Calculated properties

Compound	System	Theory	Remark	Isotropic ²⁷Al hyperfine coupling a [MHz]	Axial ²⁷Al hyperfine coupling b (A∥ = a + 2b) [MHz]
2H-AlN	Mg_Al-Y_Al, charge +1, spin 1, about C1 symmetry, nucleus: Al with 4 N at 1.85 to 1.91 Å, 1.91 Å from the atom with the most spin	DD-PBE0 on HSE06 geometries	the isotropic part lacks core polarization	-13.4	0.76